First-principles data

formula  symmetry  expt.  functional  energy of formation [eV per atom]
Mn2(SO4)3  P21/c, no. 14  Mn2(SO4)3 (phase not stated): formation enthalpy = -635 kcal/mol (298 K)  r²SCAN+U  -1.67